formula & space group & system & theory & line resistivity at 8 nm linewidth and 300 K (square cross-section, r2SCAN with any spin-orbit coupling correction) [uOhm cm] \\
\hline
Y₃Se₄ & Cmmm & spin-orbit: if heavy & r2SCAN & 56.7 \\